First-principles data

TiO<sub>2</sub>-B, biaxially strained by -3% in the (001) plane
functional: GFN1-xTB (tight binding)
energy relative to the unstrained cell: 19.29 meV/atom
mean in-plane stress, positive in tension: -10.22 GPa

TlGaPAs [Pmm2], biaxially strained by -0.75% in the (001) plane
functional: PBE
energy relative to the unstrained cell: 0.791 meV/atom
mean in-plane stress, positive in tension: -0.645 GPa

Na<sub>2</sub>In<sub>2</sub>S<sub>3</sub> [C2/m], biaxially strained by +0.8% in the (010) plane
functional: PET-MAD-S 1.6 (machine-learned potential)
energy relative to the unstrained cell: 0.636 meV/atom
mean in-plane stress, positive in tension: 0.532 GPa

Co<sub>3</sub>Cu [I4/mmm], biaxially strained by +1.6% in the (110) plane
functional: MEAM (force field)
energy relative to the unstrained cell: 5.774 meV/atom
mean in-plane stress, positive in tension: 4.965 GPa

ZnO [F-43m], biaxially strained by -1% in the (111) plane
functional: LDA+U
energy relative to the unstrained cell: 2.200 meV/atom
mean in-plane stress, positive in tension: -2.989 GPa

Ti<sub>2</sub>TaHfSi<sub>4</sub> [Pmmm], biaxially strained by -1% in the (001) plane
functional: PET-MAD-S 1.6 (machine-learned potential)
energy relative to the unstrained cell: 2.015 meV/atom
mean in-plane stress, positive in tension: -2.086 GPa

VPt<sub>3</sub> [Pm-3m], ε<sub>biax</sub> = -1.5% in the (111) plane, all other strains zero
functional: MEAM (force field)
energy relative to the unstrained cell: 13.79 meV/atom
mean in-plane stress, positive in tension: -10.71 GPa

Cs<sub>2</sub>CdPbBr<sub>6</sub> [P4/mmm], biaxially strained by +1.5% in the (100) plane
functional: PET-MAD-S 1.6 (machine-learned potential)
energy relative to the unstrained cell: 2.696 meV/atom
mean in-plane stress, positive in tension: 0.732 GPa

HfZr2TiO8 [C222], +1.2% biaxial strain in the (001) plane
functional: PW91
energy relative to the unstrained cell: 2.144 meV/atom
mean in-plane stress, positive in tension: 2.122 GPa

Li<sub>3</sub>N [P6/mmm], biaxially strained by -1.5% in the (10-10) plane
functional: PET-MAD-S 1.6 (machine-learned potential)
energy relative to the unstrained cell: 2.060 meV/atom
mean in-plane stress, positive in tension: -1.971 GPa

WMoS3Te [P3m1], -1.5% biaxial strain in the (0001) plane
functional: MACE-MPA-0+D3(BJ) (machine-learned potential)
energy relative to the unstrained cell: 7.342 meV/atom
mean in-plane stress, positive in tension: -4.219 GPa

NbSiC<sub>2</sub> [Pm], biaxially strained by +3.6% in the (001) plane
functional: r²SCAN
energy relative to the unstrained cell: 29.89 meV/atom
mean in-plane stress, positive in tension: 11.40 GPa

Al<sub>4</sub>TiC<sub>4</sub> [P-3m1], uniaxial strain ∥ [1-100]: +2%
functional: PET-OMat-S (machine-learned potential)
energy relative to the unstrained cell: 3.910 meV/atom
uniaxial stress, positive in tension: 5.496 GPa

Cs2PtCl6 [No. 225], -1.5% [001] uniaxial strain
functional: SevenNet-l3i5 (machine-learned potential)
energy relative to the unstrained cell: 0.204 meV/atom
uniaxial stress, positive in tension: -0.132 GPa

TiSSe, 2D sheet, biaxial in-plane strain ε = +3%
functional: PBEsol
energy relative to the unstrained cell: 12.21 meV/atom
mean in-plane stress, positive in tension: 2.302 N/m

SrZrO<sub>3</sub> [Cmcm], biaxially strained by -1.5% in the (001) plane
functional: rigid-ion Morse (force field)
energy relative to the unstrained cell: 6.541 meV/atom
mean in-plane stress, positive in tension: -5.102 GPa